Relaxed structures from a DFT study of Al on Si's site next to Mg on Si's site in SiC (P63mc)

They can include metastable forms and reference structures, such as a clean host or a free molecule. Learned potentials proposed many of the starting structures, and made any amorphous part.

A periodic cell (AlC200MgSi198, net moment 3 μB), relaxed in r2SCAN:
400
Lattice="15.3893 0 0 -7.6947 13.3275 0 0 0 20.1545" pbc="T T T"
Si 4.617 2.667 -0.001
Si 7.694 2.667 -0.001
Si 3.078 5.332 -0.001
Si 6.155 5.332 0
Si 9.232 5.332 -0.001
Si 4.617 7.996 -0.001
Si 7.694 7.996 -0.001
Si 6.155 10.661 -0.001
C 0.001 0.001 1.887
C 3.081 0.002 1.883
C 6.155 0.002 1.887
C 9.23 0.002 1.883
C 12.31 0.001 1.887
C -1.539 2.669 1.886
C 1.54 2.667 1.887
C 4.617 2.667 1.888
C 7.694 2.667 1.888
C 10.771 2.667 1.887
C -3.082 5.335 1.882
C 0.003 5.335 1.882
C 3.079 5.333 1.889
C 6.155 5.332 1.89
C 9.232 5.333 1.889
C -4.618 7.998 1.886
C -1.539 7.999 1.884
C 1.54 7.998 1.886
C 4.617 7.997 1.889
C 7.694 7.997 1.889
C -6.156 10.66 1.884
C -3.078 10.663 1.886
C -0.001 10.663 1.886
C 3.077 10.66 1.884
C 6.155 10.662 1.888
Si 0.001 1.78 2.514
Si 3.079 1.778 2.516
Si 6.155 1.778 2.518
Si 9.232 1.778 2.516
Si 12.31 1.78 2.514
Si 1.54 4.445 2.516
Si 4.617 4.444 2.519
Si 7.694 4.444 2.519
Si 10.771 4.445 2.516
Si -1.539 4.452 2.501
Si -3.078 7.113 2.512
Si 0 7.112 2.512
Si 3.078 7.109 2.518
Si 6.155 7.109 2.52
Si 9.233 7.109 2.518
Si -4.616 9.774 2.514
Si -1.539 9.775 2.515
Si 1.538 9.774 2.514
Si 4.616 9.774 2.518
Si 7.694 9.774 2.518
Si -6.15 12.437 2.504
Si -3.077 12.44 2.515
Si -0.002 12.44 2.515
Si 3.072 12.437 2.504
Si 6.155 12.438 2.514
C 0 1.781 4.412
C 3.079 1.778 4.411
C 6.155 1.779 4.414
C 9.232 1.778 4.411
C 12.311 1.781 4.412
C 1.539 4.445 4.412
C 4.616 4.444 4.415
C 7.694 4.444 4.415
C 10.772 4.445 4.412
C -1.539 4.469 4.388
C -3.079 7.117 4.406
C 0 7.117 4.406
C 3.078 7.11 4.415
C 6.155 7.11 4.416
C 9.233 7.11 4.415
C -4.614 9.775 4.41
C -1.539 9.777 4.411
C 1.536 9.775 4.41
C 4.616 9.775 4.415
C 7.695 9.775 4.415
C -6.14 12.432 4.393
C -3.075 12.44 4.411
C -0.003 12.44 4.411
C 3.061 12.432 4.393
C 6.155 12.439 4.412
Si 3.083 0.002 5.033
Si 6.155 0.003 5.036
Si 9.228 0.002 5.033
Si -1.539 2.688 5.011
Si 1.542 2.667 5.036
Si 4.617 2.667 5.038
Si 7.693 2.667 5.038
Si 10.769 2.667 5.036
Si -3.081 5.343 5.029
Si 0.002 5.343 5.029
Si 3.078 5.333 5.039
Si 6.155 5.332 5.039
Si 9.233 5.333 5.039
Si -4.618 8 5.035
Si -1.539 8.001 5.035
Si 1.539 8 5.035
Si 4.616 7.997 5.039
Si 7.694 7.997 5.039
Si -6.153 10.661 5.034
Si -3.078 10.664 5.036
Si -0.001 10.664 5.036
Si 3.074 10.661 5.034
Si 6.155 10.663 5.04
Si -7.684 13.323 5.015
Si 4.605 13.323 5.015
C 6.155 -0.001 6.925
C 1.549 2.668 6.921
C 4.62 2.668 6.927
C 7.691 2.668 6.927
C 10.762 2.668 6.921
C -1.539 2.907 6.855
C 3.081 5.334 6.929
C 6.155 5.332 6.928
C 9.23 5.334 6.929
C -3.088 5.37 6.911
C 0.01 5.37 6.911
C -4.616 8.003 6.923
C -1.539 8.005 6.924
C 1.537 8.003 6.923
C 4.617 7.995 6.929
C 7.694 7.995 6.929
C -6.139 10.644 6.923
C 3.061 10.644 6.923
C -3.075 10.663 6.926
C -0.003 10.663 6.926
C 6.155 10.659 6.932
C -7.523 13.229 6.86
C 4.445 13.229 6.86
C -4.592 13.324 6.923
C 1.514 13.324 6.923
Si 1.564 0.897 7.568
Si 4.627 0.896 7.564
Si 7.684 0.896 7.564
Si 10.747 0.897 7.568
Mg 13.85 0.924 7.58
Si 0.038 3.595 7.572
Si 3.085 3.557 7.564
Si 6.155 3.557 7.561
Si 9.226 3.557 7.564
Si 12.272 3.595 7.572
Si -1.539 6.23 7.559
Si 1.55 6.232 7.565
Si 4.619 6.219 7.562
Si 7.692 6.219 7.562
Si 10.761 6.232 7.565
Si -3.078 8.888 7.56
Si -0.001 8.888 7.56
Si 3.077 8.876 7.564
Si 6.155 8.88 7.563
Si 9.234 8.876 7.564
Si -4.612 11.549 7.561
Si 1.533 11.549 7.561
Si 4.606 11.528 7.568
Si 7.705 11.528 7.568
Si -1.539 11.552 7.56
C 0.086 3.609 9.42
C 12.225 3.609 9.42
C 1.545 0.888 9.459
C 4.62 0.89 9.457
C 7.69 0.89 9.457
C 10.766 0.888 9.459
C 3.097 3.554 9.457
C 6.155 3.555 9.456
C 9.214 3.554 9.457
C -1.539 6.222 9.451
C 1.55 6.24 9.456
C 4.619 6.221 9.456
C 7.692 6.221 9.456
C 10.761 6.24 9.456
C -3.078 8.887 9.454
C 0 8.887 9.454
C 3.077 8.883 9.456
C 6.155 8.882 9.457
C 9.233 8.883 9.456
C 4.604 11.529 9.459
C 7.707 11.529 9.459
C -4.614 11.55 9.456
C -1.539 11.551 9.455
C 1.536 11.55 9.456
C 13.85 0.8 9.675
Si 3.082 0 10.082
Si 6.155 -0.001 10.081
Si 9.229 0 10.082
Al -1.539 2.72 10.069
Si 1.544 2.68 10.074
Si 4.622 2.668 10.081
Si 7.689 2.668 10.081
Si 10.767 2.68 10.074
Si 0.014 5.336 10.07
Si 3.08 5.332 10.078
Si 6.155 5.331 10.08
Si 9.231 5.332 10.078
Si 12.297 5.336 10.07
Si -4.619 8.001 10.081
Si -1.539 7.994 10.077
Si 1.54 8.001 10.081
Si 4.616 7.995 10.081
Si 7.695 7.995 10.081
Si -6.147 10.653 10.083
Si -3.076 10.662 10.08
Si -0.002 10.662 10.08
Si 3.069 10.653 10.083
Si 6.155 10.656 10.083
Si -7.667 13.296 10.106
Si 4.589 13.296 10.106
C 6.155 -0.001 11.969
C 1.539 2.664 11.968
C 4.618 2.664 11.97
C 7.693 2.664 11.97
C 10.772 2.664 11.968
C -3.078 5.331 11.966
C 0 5.331 11.966
C 3.078 5.33 11.968
C 6.155 5.33 11.968
C 9.233 5.33 11.968
C -4.616 7.996 11.969
C -1.539 7.996 11.967
C 1.538 7.996 11.969
C 4.616 7.996 11.969
C 7.695 7.996 11.969
C -6.151 10.658 11.972
C -3.077 10.661 11.969
C -0.001 10.661 11.969
C 3.073 10.658 11.972
C 6.155 10.66 11.97
C -7.681 13.316 11.999
C -4.614 13.326 11.971
C 1.535 13.326 11.971
C 4.602 13.316 11.999
C 13.85 2.659 12.063
Si -0.004 1.779 12.611
Si 3.076 1.778 12.598
Si 6.155 1.777 12.6
Si 9.235 1.778 12.598
Si 12.315 1.779 12.611
Si -1.539 4.437 12.606
Si 1.536 4.44 12.597
Si 4.616 4.442 12.598
Si 7.695 4.442 12.598
Si 10.775 4.44 12.597
Si -3.077 7.104 12.597
Si -0.001 7.104 12.597
Si 3.076 7.106 12.598
Si 6.155 7.107 12.598
Si 9.235 7.106 12.598
Si -4.614 9.77 12.601
Si -1.539 9.771 12.598
Si 1.536 9.77 12.601
Si 4.615 9.772 12.6
Si 7.696 9.772 12.6
Si -6.145 12.432 12.612
Si -3.076 12.438 12.6
Si -0.002 12.438 12.6
Si 3.066 12.432 12.612
Si 6.155 12.436 12.607
C 0.008 1.771 14.51
C 3.079 1.776 14.495
C 6.155 1.776 14.495
C 9.232 1.776 14.495
C 12.303 1.771 14.51
C 1.538 4.441 14.495
C 4.617 4.442 14.494
C 7.694 4.442 14.494
C 10.773 4.441 14.495
C -1.539 4.45 14.507
C -3.078 7.108 14.494
C 0 7.108 14.494
C 3.077 7.107 14.494
C 6.155 7.107 14.494
C 9.234 7.107 14.494
C -4.616 9.772 14.496
C -1.539 9.772 14.494
C 1.537 9.772 14.496
C 4.616 9.773 14.495
C 7.695 9.773 14.495
C -6.15 12.434 14.504
C -3.077 12.438 14.495
C -0.002 12.438 14.495
C 3.072 12.434 14.504
C 6.155 12.438 14.502
Si 3.08 0 15.119
Si 6.155 0 15.117
Si 9.23 0 15.119
Si -1.539 2.664 15.114
Si 1.541 2.664 15.12
Si 4.617 2.665 15.116
Si 7.694 2.665 15.116
Si 10.77 2.664 15.12
Si -3.078 5.332 15.119
Si 0 5.332 15.119
Si 3.077 5.33 15.116
Si 6.155 5.33 15.116
Si 9.234 5.33 15.116
Si -4.616 7.995 15.116
Si -1.539 7.995 15.115
Si 1.538 7.995 15.116
Si 4.616 7.995 15.116
Si 7.695 7.995 15.116
Si -6.154 10.659 15.12
Si -3.077 10.661 15.117
Si -0.001 10.661 15.117
Si 3.076 10.659 15.12
Si 6.155 10.661 15.119
Si -7.692 13.326 15.123
Si 4.613 13.326 15.123
C 3.079 0 17.008
C 6.155 0 17.006
C 9.232 0 17.008
C -1.539 2.665 17.007
C 1.541 2.666 17.01
C 4.617 2.666 17.006
C 7.694 2.666 17.006
C 10.77 2.666 17.01
C 0.001 5.332 17.008
C 3.078 5.331 17.006
C 6.155 5.331 17.006
C 9.232 5.331 17.006
C 12.31 5.332 17.008
C -4.617 7.996 17.005
C -1.539 7.996 17.005
C 1.539 7.996 17.005
C 4.617 7.996 17.006
C 7.694 7.996 17.006
C -6.156 10.66 17.008
C -3.078 10.662 17.006
C -0.001 10.662 17.006
C 3.077 10.66 17.008
C 6.155 10.66 17.008
C -7.694 13.325 17.011
C 4.616 13.325 17.011
Si 1.539 0.889 17.636
Si 4.617 0.89 17.635
Si 7.694 0.89 17.635
Si 10.772 0.889 17.636
Si 13.85 0.888 17.635
Si 0 3.554 17.635
Si 3.078 3.555 17.636
Si 6.155 3.554 17.635
Si 9.232 3.555 17.636
Si 12.311 3.554 17.635
Si -1.539 6.219 17.634
Si 1.54 6.219 17.635
Si 4.617 6.219 17.635
Si 7.694 6.219 17.635
Si 10.771 6.219 17.635
Si -3.078 8.884 17.634
Si 0 8.884 17.634
Si 3.078 8.883 17.635
Si 6.155 8.884 17.636
Si 9.233 8.883 17.635
Si 4.617 11.549 17.637
Si 7.694 11.549 17.637
Si -4.617 11.55 17.635
Si -1.539 11.551 17.635
Si 1.538 11.55 17.635
C 1.539 0.889 19.531
C 4.618 0.89 19.53
C 7.693 0.89 19.53
C 10.772 0.889 19.531
C 13.85 0.889 19.531
C 0 3.555 19.531
C 3.079 3.555 19.532
C 6.155 3.555 19.531
C 9.232 3.555 19.532
C 12.311 3.555 19.531
C -1.539 6.22 19.53
C 1.541 6.221 19.53
C 4.617 6.22 19.531
C 7.694 6.22 19.531
C 10.77 6.221 19.53
C -3.079 8.886 19.529
C 0 8.886 19.529
C 3.078 8.884 19.53
C 6.155 8.885 19.532
C 9.233 8.884 19.53
C 4.617 11.55 19.532
C 7.694 11.55 19.532
C -4.617 11.551 19.53
C -1.539 11.551 19.53
C 1.539 11.551 19.53
Si 3.079 0.001 20.149
Si 9.232 0.001 20.149
Si -3.08 5.333 20.148
Si 0.001 5.333 20.148
Si -1.539 7.998 20.15
Si -6.156 10.661 20.15
Si 3.078 10.661 20.15
Si 0 0.001 20.151
Si 6.155 0.001 20.152
Si 12.311 0.001 20.151
Si -1.539 2.666 20.15
Si 1.539 2.667 20.152
Si 10.772 2.667 20.152
Si -4.618 7.997 20.151
Si 1.539 7.997 20.151
Si -3.078 10.663 20.151
Si 0 10.663 20.151

A periodic cell (AlC200MgSi198, charge -1, net moment 2 μB), relaxed in r2SCAN:
400
Lattice="15.3893 0 0 -7.6947 13.3275 0 0 0 20.1545" pbc="T T T"
Si -0.001 0 0.003
Si 6.155 0.001 -0.001
Si 12.312 0 0.003
Si -1.539 2.665 0
Si 1.539 2.666 0.001
Si 4.617 2.667 0
Si 7.694 2.667 0
Si 10.772 2.666 0.001
Si 3.079 5.332 0
Si 6.155 5.332 0.001
Si 9.232 5.332 0
Si -4.618 7.997 -0.002
Si 1.54 7.997 -0.002
Si 4.617 7.997 0.001
Si 7.694 7.997 0.001
Si -6.156 10.661 -0.001
Si -3.078 10.663 -0.002
Si 0 10.663 -0.002
Si 3.078 10.661 -0.001
Si 6.155 10.663 0.004
C 0.001 0 1.889
C 3.081 0.002 1.882
C 6.155 0.001 1.886
C 9.23 0.002 1.882
C 12.31 0 1.889
C -1.539 2.667 1.888
C 1.54 2.666 1.888
C 4.617 2.667 1.888
C 7.694 2.667 1.888
C 10.771 2.666 1.888
C 0.003 5.334 1.882
C 3.079 5.333 1.888
C 6.155 5.333 1.889
C 9.232 5.333 1.888
C 12.308 5.334 1.882
C -4.618 7.998 1.885
C -1.539 7.998 1.884
C 1.54 7.998 1.885
C 4.617 7.998 1.89
C 7.694 7.998 1.89
C -6.156 10.66 1.883
C -3.078 10.663 1.885
C -0.001 10.663 1.885
C 3.077 10.66 1.883
C 6.155 10.664 1.891
Si 0.001 1.776 2.523
Si 3.079 1.777 2.519
Si 6.155 1.778 2.52
Si 9.232 1.777 2.519
Si 12.31 1.776 2.523
Si -1.539 4.45 2.504
Si 1.54 4.443 2.519
Si 4.617 4.444 2.521
Si 7.694 4.444 2.521
Si 10.771 4.443 2.519
Si -3.079 7.111 2.514
Si 0 7.111 2.514
Si 3.078 7.11 2.52
Si 6.155 7.11 2.522
Si 9.233 7.11 2.52
Si -4.617 9.775 2.517
Si -1.539 9.775 2.517
Si 1.539 9.775 2.517
Si 4.617 9.777 2.523
Si 7.694 9.777 2.523
Si -6.15 12.438 2.514
Si -3.077 12.44 2.517
Si -0.001 12.44 2.518
Si 3.072 12.438 2.514
Si 6.155 12.442 2.531
C 0.002 1.779 4.416
C 3.08 1.777 4.412
C 6.155 1.777 4.414
C 9.231 1.777 4.412
C 12.309 1.779 4.416
C 1.54 4.445 4.412
C 4.617 4.444 4.415
C 7.694 4.444 4.415
C 10.771 4.445 4.412
C -1.539 4.467 4.39
C -3.079 7.116 4.406
C 0.001 7.116 4.406
C 3.078 7.11 4.415
C 6.155 7.111 4.416
C 9.233 7.11 4.415
C -4.614 9.774 4.41
C -1.539 9.775 4.41
C 1.536 9.774 4.41
C 4.616 9.777 4.417
C 7.695 9.777 4.417
C -6.141 12.434 4.393
C -3.074 12.438 4.41
C -0.004 12.438 4.41
C 3.062 12.434 4.393
C 6.155 12.445 4.422
Si 6.155 0 5.039
Si -1.539 2.682 5.014
Si 1.541 2.665 5.04
Si 4.617 2.665 5.04
Si 7.694 2.665 5.04
Si 10.77 2.665 5.04
Si -3.081 5.341 5.03
Si 0.003 5.341 5.03
Si 3.078 5.333 5.04
Si 6.155 5.333 5.04
Si 9.233 5.333 5.04
Si -4.617 8 5.036
Si -1.539 8 5.035
Si 1.539 8 5.036
Si 4.617 8.002 5.041
Si 7.694 8.002 5.041
Si -6.152 10.665 5.038
Si -3.077 10.663 5.036
Si -0.001 10.663 5.036
Si 3.073 10.665 5.038
Si 6.155 10.672 5.047
Si -4.612 13.325 5.039
Si 1.534 13.325 5.039
Si -7.677 13.321 5.054
Si 4.599 13.321 5.054
C 3.116 0.001 6.927
C 6.155 0 6.927
C 9.195 0.001 6.927
C 1.553 2.664 6.921
C 4.622 2.667 6.927
C 7.689 2.667 6.927
C 10.758 2.664 6.921
C -1.539 2.92 6.856
C 3.082 5.334 6.929
C 6.155 5.334 6.928
C 9.229 5.334 6.929
C -3.09 5.367 6.912
C 0.012 5.367 6.912
C -4.616 8 6.924
C -1.539 8.002 6.924
C 1.538 8 6.924
C 4.618 7.999 6.929
C 7.693 7.999 6.929
C -6.14 10.643 6.926
C 3.061 10.643 6.926
C -3.074 10.661 6.925
C -0.004 10.661 6.925
C 6.155 10.671 6.934
C -7.541 13.26 6.883
C 4.463 13.26 6.883
Si 1.561 0.871 7.55
Si 10.75 0.871 7.55
Si 4.628 0.888 7.558
Si 7.683 0.888 7.558
Mg 13.85 0.903 7.569
Si 0.043 3.588 7.57
Si 3.085 3.553 7.561
Si 6.155 3.557 7.559
Si 9.226 3.553 7.561
Si 12.268 3.588 7.57
Si -1.539 6.225 7.556
Si 1.55 6.232 7.562
Si 4.619 6.223 7.56
Si 7.692 6.223 7.56
Si 10.761 6.232 7.562
Si -3.078 8.887 7.557
Si -0.001 8.887 7.557
Si 3.075 8.883 7.559
Si 6.155 8.896 7.559
Si 9.236 8.883 7.559
Si -4.611 11.552 7.555
Si -1.539 11.552 7.556
Si 1.533 11.552 7.555
Si 4.597 11.56 7.552
Si 7.714 11.56 7.552
C 0.088 3.608 9.42
C 12.223 3.608 9.42
C 1.549 0.887 9.455
C 4.622 0.889 9.456
C 7.689 0.889 9.456
C 10.762 0.887 9.455
C 3.098 3.554 9.456
C 6.155 3.556 9.455
C 9.212 3.554 9.456
C -1.539 6.22 9.451
C 1.55 6.24 9.455
C 4.619 6.222 9.455
C 7.692 6.222 9.455
C 10.761 6.24 9.455
C -3.078 8.886 9.453
C -0.001 8.886 9.453
C 3.077 8.884 9.455
C 6.155 8.885 9.455
C 9.234 8.884 9.455
C 1.534 11.55 9.454
C 4.602 11.532 9.455
C 7.709 11.532 9.455
C -4.613 11.55 9.454
C -1.539 11.551 9.454
C 13.85 0.802 9.69
Si 3.081 0.002 10.076
Si 6.155 0 10.078
Si 9.23 0.002 10.076
Al -1.539 2.719 10.066
Si 1.545 2.675 10.067
Si 4.623 2.667 10.077
Si 7.688 2.667 10.077
Si 10.766 2.675 10.067
Si 0.015 5.333 10.067
Si 3.08 5.332 10.075
Si 6.155 5.332 10.076
Si 9.231 5.332 10.075
Si 12.296 5.333 10.067
Si -4.62 8.002 10.078
Si -1.539 7.993 10.074
Si 1.542 8.002 10.078
Si 4.617 7.998 10.076
Si 7.694 7.998 10.076
Si -6.15 10.657 10.077
Si -3.077 10.663 10.076
Si -0.002 10.663 10.076
Si 3.072 10.657 10.077
Si 6.155 10.664 10.073
Si -7.664 13.298 10.098
Si 4.586 13.298 10.098
C 6.155 -0.001 11.969
C 1.539 2.664 11.967
C 4.618 2.664 11.969
C 7.693 2.664 11.969
C 10.772 2.664 11.967
C -3.078 5.331 11.966
C 0 5.331 11.966
C 3.078 5.331 11.967
C 6.155 5.331 11.967
C 9.233 5.331 11.967
C -4.616 7.997 11.968
C -1.539 7.995 11.966
C 1.538 7.997 11.968
C 4.616 7.997 11.967
C 7.695 7.997 11.967
C -6.151 10.659 11.97
C -3.077 10.661 11.968
C -0.002 10.661 11.968
C 3.072 10.659 11.97
C 6.155 10.662 11.967
C -7.68 13.318 11.998
C -4.613 13.325 11.97
C 1.534 13.325 11.97
C 4.602 13.318 11.998
C 13.85 2.661 12.062
Si -0.005 1.779 12.608
Si 3.075 1.777 12.595
Si 6.155 1.776 12.598
Si 9.236 1.777 12.595
Si 12.315 1.779 12.608
Si -1.539 4.436 12.605
Si 1.536 4.439 12.594
Si 4.616 4.442 12.595
Si 7.695 4.442 12.595
Si 10.775 4.439 12.594
Si -3.078 7.103 12.594
Si -0.001 7.103 12.594
Si 3.077 7.107 12.595
Si 6.155 7.108 12.595
Si 9.234 7.107 12.595
Si -4.615 9.771 12.598
Si -1.539 9.771 12.595
Si 1.537 9.771 12.598
Si 4.616 9.775 12.596
Si 7.695 9.775 12.596
Si -6.146 12.433 12.609
Si -3.077 12.438 12.598
Si -0.002 12.438 12.598
Si 3.067 12.433 12.609
Si 6.155 12.439 12.602
C 0.009 1.772 14.51
C 3.079 1.776 14.495
C 6.155 1.776 14.495
C 9.232 1.776 14.495
C 12.302 1.772 14.51
C 1.538 4.441 14.494
C 4.617 4.442 14.493
C 7.694 4.442 14.493
C 10.773 4.441 14.494
C -1.539 4.451 14.507
C -3.079 7.108 14.493
C 0 7.108 14.493
C 3.078 7.108 14.493
C 6.155 7.108 14.493
C 9.233 7.108 14.493
C -4.616 9.772 14.495
C -1.539 9.772 14.493
C 1.537 9.772 14.495
C 4.616 9.773 14.494
C 7.695 9.773 14.494
C -6.15 12.435 14.503
C -3.077 12.438 14.495
C -0.002 12.438 14.495
C 3.072 12.435 14.503
C 6.155 12.438 14.501
Si 3.08 0 15.118
Si 6.155 -0.001 15.116
Si 9.231 0 15.118
Si -1.539 2.664 15.113
Si 1.54 2.664 15.119
Si 4.616 2.665 15.115
Si 7.694 2.665 15.115
Si 10.771 2.664 15.119
Si -3.078 5.331 15.118
Si 0 5.331 15.118
Si 3.077 5.33 15.114
Si 6.155 5.331 15.114
Si 9.234 5.33 15.114
Si -4.616 7.995 15.114
Si -1.539 7.995 15.114
Si 1.538 7.995 15.114
Si 4.616 7.996 15.115
Si 7.695 7.996 15.115
Si -6.154 10.659 15.119
Si -3.077 10.661 15.115
Si -0.001 10.661 15.115
Si 3.076 10.659 15.119
Si 6.155 10.662 15.117
Si -7.692 13.326 15.121
Si 4.613 13.326 15.121
C 3.079 0 17.008
C 6.155 0 17.005
C 9.232 0 17.008
C -1.539 2.665 17.007
C 1.541 2.666 17.01
C 4.617 2.666 17.005
C 7.694 2.666 17.005
C 10.77 2.666 17.01
C 0.002 5.331 17.008
C 3.079 5.331 17.005
C 6.155 5.331 17.005
C 9.232 5.331 17.005
C 12.309 5.331 17.008
C -4.617 7.996 17.005
C -1.539 7.996 17.004
C 1.539 7.996 17.005
C 4.617 7.996 17.005
C 7.694 7.996 17.005
C -6.156 10.66 17.008
C -3.078 10.662 17.005
C -0.001 10.662 17.005
C 3.078 10.66 17.008
C 6.155 10.661 17.007
C -7.694 13.325 17.011
C 4.616 13.325 17.011
Si 1.539 0.889 17.638
Si 4.617 0.89 17.635
Si 7.694 0.89 17.635
Si 10.772 0.889 17.638
Si 13.85 0.888 17.637
Si 0 3.553 17.636
Si 3.078 3.555 17.637
Si 6.155 3.555 17.635
Si 9.233 3.555 17.637
Si 12.311 3.553 17.636
Si -1.539 6.219 17.634
Si 1.54 6.219 17.635
Si 4.617 6.22 17.635
Si 7.694 6.22 17.635
Si 10.771 6.219 17.635
Si -3.078 8.884 17.634
Si 0 8.884 17.634
Si 3.078 8.884 17.635
Si 6.155 8.885 17.636
Si 9.233 8.884 17.635
Si 4.617 11.55 17.638
Si 7.694 11.55 17.638
Si -4.617 11.55 17.635
Si -1.539 11.551 17.635
Si 1.539 11.55 17.635
C 1.539 0.889 19.532
C 4.617 0.89 19.529
C 7.693 0.89 19.53
C 10.772 0.889 19.532
C 13.85 0.888 19.532
C 0 3.554 19.531
C 3.078 3.555 19.532
C 6.155 3.555 19.531
C 9.232 3.555 19.532
C 12.311 3.554 19.531
C -1.539 6.22 19.529
C 1.541 6.22 19.53
C 4.617 6.22 19.531
C 7.694 6.22 19.531
C 10.77 6.22 19.53
C -3.079 8.885 19.529
C 0 8.885 19.529
C 3.078 8.884 19.529
C 6.155 8.886 19.532
C 9.233 8.884 19.529
C -4.617 11.551 19.53
C -1.539 11.551 19.53
C 1.539 11.551 19.53
C 4.617 11.55 19.533
C 7.694 11.55 19.533
Si 3.079 0.001 20.152
Si 9.232 0.001 20.152
Si 0.001 5.332 20.15
Si 12.309 5.332 20.15
Si -1.539 7.997 20.151
